DFT results

At the HSE06 level, the (101) surface of La4Y4Sc (I4/mmm) (9.1 Å film) shows a work function of 2.99 eV. According to BEEF-vdW, GaYI2Cl2 (#2) has an energy of mixing from YGaI4 and YGaCl4 in the C2/m structure of 7.925 meV/atom. According to r2SCAN+rVV10, a neutral Mn vacancy in MnRu2As (P4/mmm) (32-atom cell, from the pure elements) has a formation energy of 1.55 eV. At the r2SCAN level, Cu3Ni2Pt (#166) shows a density of states within about 0.4 eV of the Fermi level of 0.719 states/eV per atom, a spin polarisation near the Fermi level of -50.53 % and a largest spin moment on one atom of 0.692 μB. According to HSE12s, CoPd (P-6m2) (remark: doubtful: the cells may be in different spin or electronic states, so their differences needn't come from the stated change) has a density of states within about 0.2 eV of the Fermi level of 0.427 states/eV per atom and a spin polarisation near the Fermi level of -54.86 %. At the HSE12 level, the (100) face of RhCaSb2 (#129) (10.8 Å film) (remark: doubtful) shows a work function of 4.14 eV. According to r2SCAN+rVV10, a 2D form of Ge2ZrF8 (#12) (3 layers) (remark: doubtful) has an electron effective mass of 3.53 m_e. According to r2SCAN, the (001) surface of Ag8Sn (I4/mmm) (6.1 Å film) has a work function of 4.13 eV. According to MS0, Na substituting for Sn (Na_Sn) in strontium orthostannate (Sr2SnO4) (#138) (1 in 4) (remark: doubtful: it includes the strain energy of another functional's geometry) has a substitution energy of 6.03 eV. According to r2SCAN, Pd9Fe2Mg (#123) has a lattice constant a of 3.882 Å and a lattice constant c of 11.66 Å. At the rev-vdW-DF2 level, Cl substituting for S (Cl_S) in TiHf2SSe5 (#156) (1 in 4) (remark: doubtful: it includes the strain energy of another functional's geometry) shows a substitution energy of 0.05 eV. At the r2SCAN level, MoZr3Si2 (#26) shows a density of states within about 0.4 eV of the Fermi level of 0.659 states/eV per atom.